Calculated properties

Task: estimate the mTASK result for the (001) surface of Ag2SO3 [P2_1/c] (4.7 Å thin film).
Answer: CBM depth below vacuum 1.70 eV

Task: estimate the r2SCAN result for BaAu2SiSe4 [I222].
Answer: volume 27.8 A^3/atom

Q: What does r2SCAN+SOC give for the (0001) surface of rhombohedral NdOF [R-3m] (6.5 Å film)?
A: The total magnetic moment per atom is 1.00 μ_B/atom.

Task: estimate the r2SCAN result for WPt3 [Pmmn].
Answer: cell length a 4.575 Å, b-axis lattice constant 5.488 Å and c-axis lattice parameter 4.850 Å

Q: What does r2SCAN give for Au4AgCu2Sn5 [P3m1]?
A: The cell length a is 4.251 Å and the c-axis lattice parameter is 16.13 Å.

Task: estimate the rVV10 result for In substituting for Cd in Cd2SnBr6 [C2/m] (1 in 8).
Answer: substitution energy E_sub 0.75 eV

Q: What does HSE06 give for the (10-10) surface of Zr2PdAl3 [P6_3/mmc] (13.9 Å thin film)?
A: The E_vac − EF is 3.74 eV.

Q: What does PBEsol give for a neutral I monovacancy (next to 1 K, 3 Rb and 2 Tl) in Rb2KTlI4 [P2/m] (supercell size: 32 atoms)?
A: The net spin magnetic moment per cell is 1 μ_B and the largest atomic spin magnetic moment is 0.136 μ_B.

Q: What does r2SCAN give for AuCu2Zn [Pmm2]?
A: The formation energy per atom is -0.10 eV atom⁻¹.

Task: estimate the HISS result for a (010) film of Nb3WMo2 (~8 Å thick ({100} of the parent tetragonal lattice), outermost Mo replaced by Re).
Answer: E_vac − EF 3.74 eV

Task: estimate the HSE06+D3 result for a sheet of CaCdI4 [C2/m] (2 layers).
Answer: theoretical bandgap energy 3.49 eV

Q: What does r2SCAN give for a Ge atom occupying a Ga lattice site (site 8 of 8) in ordered GaAs0.5Sb0.5 [P1] (1 of 16 replaced)?
A: The cell length a is 4.202 Å, the b-axis lattice constant is 7.238 Å, the c-axis lattice parameter is 14.47 Å, the avg. dopant–NN distance (4 neighbors) is 2.592 Å and the volume change per atom is 1.124 %.

Task: estimate the PET-OMAD-S (machine-learned potential) result for TiAl3N4 [I4/mmm].
Answer: volume 8.6 A^3/atom

Task: estimate the r2SCAN0 result for a neutral S monovacancy (site 2 of 3) in ordered In0.125Ga0.875Se0.625S0.375 [P3m1] (supercell size: 48 atoms).
Answer: theoretical largest spacing between adjacent energy levels near the Fermi level 2.104 eV and theoretical energy gap between occupied and unoccupied states 2.104 eV

Task: estimate the SCAN+rVV10 result for a neutral Bi monovacancy in Ca2AgBiSe4 [P2/m] (supercell size: 32 atoms) (remark: doubtful: the moment doesn't fit the electron count, so bands are partly filled on this k-mesh).
Answer: net spin magnetic moment per cell 2.197 μ_B and largest atomic spin magnetic moment 0.181 μ_B

Task: estimate the HSE06 result for the (100) surface of YFeGe [I4/mmm] (6.0 Å thin film).
Answer: total magnetic moment per atom 0.71 μ_B/atom

Q: What does r2SCAN give for SrZnBiSb [C2/m]?
A: The cell length a is 6.379 Å, the b-axis lattice constant is 6.379 Å and the c-axis lattice parameter is 11.87 Å.

Task: estimate the LDA result for the (11-20) surface of Sc4Ag2CuAl [R-3m] (11.8 Å film) (remark: doubtful: it includes the strain energy of another functional's geometry).
Answer: specific surface energy 1.44 J/m2

Q: What does HSEsol give for the (11-20) surface of TiCuAl [P-6m2] (8.4 Å thin film) (remark: doubtful: it includes the strain energy of another functional's geometry)?
A: The specific surface energy is 2.12 J/m2.

Task: estimate the SCAN+rVV10 result for Nb2TiC3 [C2/m] (remark: doubtful: it includes the strain energy of another functional's geometry).
Answer: formation energy per atom -0.81 eV atom⁻¹

Task: estimate the PBEsol result for neutral antisite P on the Ni sublattice in Nb4NiP [P4/mcc] (supercell size: 24 atoms).
Answer: mean density of states in a window of roughly ±0.4 eV centred on EF 0.790 states/eV per atom

Task: estimate the r2SCAN result for the (11-20) surface of CsAuF6 [R-3m] (4.0 Å film).
Answer: CBM depth below vacuum 6.16 eV

Task: estimate the PBEsol result for CeRh2B2C [I4/mmm] (remark: doubtful: the average over energy may be far from the value at the Fermi level itself, and can even change the other way).
Answer: mean density of states in a window of roughly ±0.2 eV centred on EF 0.995 states/eV per atom

Q: What does HSE06 give for the (100) surface of CaAg2GaS4 [I-42m] (13.6 Å film)?
A: The theoretical bandgap energy is 0.00 eV.